DFT results

Task: estimate the r2SCAN+rVV10 result for K2Sc6Te9 (space group P-31m).
Answer: formation enthalpy -1.43 eV per atom

Task: estimate the r2SCAN result for RbCs$_2$TeF (space group Imma).
Answer: magnetization M 0.00 Bohr magnetons per atom

Q: What does r2SCAN give for Ni$_4$Nd$_3$As$_4$ (space group Immm)?
A: The cell volume per atom is 18.1 Å^3/atom.

Q: What does r2SCAN give for the AlBiSr$_2$O$_6$(1 1 0) surface (space group P2$_1$/c)?
A: The surface energy is 0.89 J/m².

Task: estimate the r2SCAN result for the Al$_{10}$Ga$_6$B(0001) surface (space group R3m) (slab: large).
Answer: E$_{ad}$ of H using r²SCAN -0.37 eV, E$_{ad}$ of N using r²SCAN -1.60 eV and hydrogen adsorption energy minus nitrogen adsorption energy with the r2SCAN meta-GGA functional 1.22 eV

Q: What does r2SCAN give for Nb$_7$Li$_2$O$_{11}$ (space group P$\bar{3}$m1)?
A: The cell volume per atom is 11.8 Å^3/atom.

Q: What does r2SCAN give for the In$_{16}$TlSe$_7$S$_{16}$(1 1 0) surface (space group Pmm2)?
A: The surface energy is 0.37 J/m².

Task: estimate the r2SCAN+rVV10 result for SnMgRb$_2$Se$_2$S$_2$ (space group P$\bar{4}$2$_1$m).
Answer: magnetization M 0.00 Bohr magnetons per atom

Q: What does r2SCAN+rVV10 give for Pt$_2$Sb$_3$Te (space group Pm)?
A: The calculated energy band gap is 0.00 eV.

Task: estimate the r2SCAN result for Ba3Pt2ZnSi3 (space group P-62m).
Answer: magnetization M 0.00 Bohr magnetons per atom

Q: What does r2SCAN give for the Os$_2$HfSc(3 1 1) surface (space group Fm$\bar{3}$m)?
A: The vacuum work function is 3.53 eV.

Q: What does HSE06 give for BaAlAsO (space group Cmcm)?
A: The calculated min. direct gap is 1.00 eV and the calculated band gap including spin-orbit coupling is 0.72 eV.